1. 3R-MoS₂, Mo-site Zn: HSE06 (remark: a charge may not be stable) lowest stable charge -3 e
2. AsH₃/C54-TiSi₂(001) adsorption system with a bare substrate, undissociated, 0.64 molecules/nm²: rev-vdW-DF2 (remark: not checked against measurements; the thin slab distorts; the surface is metastable, as it has a lower form; at best metastable, as a reacted form is lower in r2SCAN+rVV10) adsorption energy (negative if bound) -0.91 eV
3. surface-hydroxylated m-HfO₂(1̄11) (2.3 OH_t and 2.3 OH_br per nm²), F atom (in ClF, which has no bond to the surface; bonded to Cl; accepting an H bond from O) of reacted ClF3 (split into ClF2 (on Hf) and F (on Hf)), adsorption density 0.76 nm⁻²: r²SCAN on r²SCAN+rVV10 geometries (remark: other products may be lower; less sure, as electrons probably drifted into a level that the hole pulls down) Bader charge of F (with the core hole, counting its charge) 0.09 e, adsorbate's gain of Bader electrons with the core hole (which overstates the charge transfer) 0.28
4. amorphous InGaZnO4 (cooled at 270 K/ps), H atom (neighbours Zn at 1.72 Å (which has 3 O), In at 1.91 Å (5 O); nearest O at 2.80 and 2.87 Å) at an O vacancy holding one H (charge -1; as H on metal; the missing O was bonded to 2 In and 2 Zn; nearest metals Zn at 1.9 Å, In at 2.0 Å, In at 2.5 Å, Zn at 2.8 Å and In at 3.5 Å): HSE06 on r²SCAN geometries (remark: such values missed their lab check, which had only other elements; a learned potential made the glass; metals trap two of the electrons, and in HSE06 such forms are almost never as stable as charge +1; includes a lasting rearrangement of the glass) quadrupole coupling C_Q of ²H 0.044 MHz, field-gradient asymmetry η 0.72